MACE-MPA-0 (machine-learned potential) gives CdHgSTe (R3m) (under biaxial strain of -2.4% in the (10-10) plane) a V/N of 31 Å3/atom.
r2SCAN predicts that Ta5W (Cmmm) has a unit-cell parameter a of 4.635 angstrom, a unit-cell edge length b of 13.99 angstrom, a unit-cell parameter c of 3.265 angstrom, a D_calc of 17.08 g/cm3 and a mean NN distance of 2.811 angstrom.
PBEsol gives SrZrO3 (SZO) (C2/m) a lowest ω_opt(Γ) (< 0 if imaginary) of 92.24 1/cm, an orientation-averaged phonon thermal conductivity at room temperature of 6.363 W/(m·K) and a mean κ_lat of the monoisotopic crystal at room temperature of 6.386 W/(m·K). Experiment gives SrZrO3 (Pnma) a thermal conductivity of 0.0226 W/(cm K), or 2.26 W/(m K) (ceramic, 298.2 K, 88% dense).
PET-OMat-S (machine-learned potential) predicts that rhombohedral BiFeO3 (R3c) (-2% biaxial strain in the (10-10) plane) has a lowest ω_opt(Γ) (< 0 if imaginary) of 85.31 1/cm.
HLE16 gives BAl6P6As (R3m) a hole effective mass (harmonic mean over directions) of 0.454 m_e.
PBEsol predicts that InHgBi2Sb2 (Pm) has a bulk modulus K of 42 GPa.
r2SCAN gives Pb4HgTeSe4 (I4/m) a D_calc of 8.321 g/cm3, a mean NN distance of 3.034 angstrom, a unit-cell parameter a of 9.795 angstrom, a unit-cell parameter c of 6.127 angstrom and a mean bond length between the Hg site and its 6 nearest neighbours of 3.040 angstrom.
r2SCAN+rVV10 predicts that SnSi6C2Ge5 (R3m) has a formation enthalpy of 0.3 eV atom⁻¹.
WC predicts that BaSrSb (P4/nmm) has a theoretical band gap Eg of 0.0 eV.
LDA predicts that Ca2SnSe2S (Imm2) (under biaxial strain of +0.75% in the (001) plane) has a V/N of 25 Å3/atom.
HSE06 gives VRh2Sn (I4/mmm) a net magnetic moment μ of 0.6 Bohr magnetons per atom.
MACE-MPA-0 (machine-learned potential) gives Y2HfP3 (I4/mmm) a C44 of 55.32 GPa, an isotropic Poisson ratio (VRH) of 0.221, a longitudinal sound velocity vl (polycrystalline) of 5.862 km s⁻¹, a shear sound speed (polycrystalline) of 3.507 km s⁻¹ and a Debye temperature from elastic constants of 419.3 K.
PBEsol gives SrAl2C2 (P-3m1) a V/N of 14 Å3/atom.
r2SCAN+rVV10 predicts that Pt4S2SeOTe4 (Cm) has a D_calc of 9.741 g/cm3, a mean NN distance of 2.473 angstrom, a unit-cell parameter a of 20.78 angstrom, a unit-cell edge length b of 3.815 angstrom, a unit-cell parameter c of 6.516 angstrom and an angle between the a and c axes of the conventional cell of 106.9 °.
MS-B86bl predicts that Ti2NbN3 (Immm) has a formation enthalpy of -1.4 eV atom⁻¹.
r2SCAN+rVV10 gives NbWGeC3 (P3m1) a formation enthalpy of 0.4 eV atom⁻¹.